Simulation summary

r2SCAN+U run on orthorhombic MgVO3 (Pnma) finished: density = 4.30 g/cm^3, energy relative to competing phases = 79 meV atom⁻¹
r²SCAN run on tetragonal Gd2Te3 (P-4m2) finished: density = 7.14 g/cm^3, energy relative to competing phases = 41 meV atom⁻¹, cohesion energy = 4.59 eV/atom [measured: Gd2Te3 (orthorhombic, Pnma): density 7.7 g/cm³ (298 K)]
r2SCAN+rVV10 run on PtTe5 (P2/m) finished: density = 7.91 g/cm^3, energy relative to competing phases = 39 meV atom⁻¹, cohesion energy = 3.28 eV/atom, DOS at the Fermi level = 0.27 per eV per atom
r²SCAN run on tetragonal KMgBi (P4/nmm) finished: density = 4.50 g/cm^3, energy relative to competing phases = -148 meV atom⁻¹, cohesion energy = 2.24 eV/atom
r²SCAN run on orthorhombic Nb7Si8O28(AsO4) (Fmm2) finished: density = 4.73 g/cm^3, energy relative to competing phases = 174 meV atom⁻¹, cohesion energy = 6.38 eV/atom
r²SCAN run on tetragonal Os5ZnGe4 (P4/mmm) finished: density = 15.70 g/cm^3, energy relative to competing phases = 273 meV atom⁻¹, cohesion energy = 5.53 eV/atom, DOS at the Fermi level = 0.53 per eV per atom
r²SCAN run on Zr6C2O (Pnnm) finished: density = 6.48 g/cm^3, energy relative to competing phases = 69 meV atom⁻¹, cohesion energy = 6.90 eV/atom, DOS at the Fermi level = 0.68 per eV per atom
r²SCAN run on tetragonal Pd4S (P-421c) finished: density = 10.20 g/cm^3, energy relative to competing phases = -2 meV atom⁻¹, cohesion energy = 4.09 eV/atom, DOS at the Fermi level = 0.49 per eV per atom [measured: density 10.27 g/cm³ (single crystal, 298 K)]
r²SCAN run on orthorhombic Fe2Co3Si (Cmmm) finished: density = 7.85 g/cm^3, energy relative to competing phases = 43 meV atom⁻¹, cohesion energy = 5.00 eV/atom, DOS at the Fermi level = 0.29 per eV per atom
r2SCAN+U run on cubic CdRh2O4 (Fd-3m) finished: density = 7.46 g/cm^3, energy relative to competing phases = -52 meV atom⁻¹
r²SCAN run on trigonal SrZn2As2 (P-3m1) finished: density = 5.47 g/cm^3, energy relative to competing phases = -91 meV atom⁻¹, cohesion energy = 2.91 eV/atom
r²SCAN run on BiPd2Te3 (P-3m1) finished: density = 8.67 g/cm^3, energy relative to competing phases = 19 meV atom⁻¹, cohesion energy = 3.20 eV/atom, DOS at the Fermi level = 0.52 per eV per atom
r²SCAN run on ZrAl2Ge (I-4m2) finished: density = 5.30 g/cm^3, cohesion energy = 4.64 eV/atom, DOS at the Fermi level = 0.178 per eV per atom
LDA run on tetragonal Ti2MoPb (P4/mmm) finished: density = 9.78 g/cm^3, energy relative to competing phases = -10 meV atom⁻¹, DOS at the Fermi level = 0.65 per eV per atom
r²SCAN run on orthorhombic Sr7Mg16CdO24 (Fmm2) finished: density = 4.29 g/cm^3, energy relative to competing phases = 88 meV atom⁻¹, cohesion energy = 5.09 eV/atom
r2SCAN+rVV10 run on orthorhombic InGaAlSb3 (Imm2) finished: density = 5.21 g/cm^3, energy relative to competing phases = 13 meV atom⁻¹, cohesion energy = 3.17 eV/atom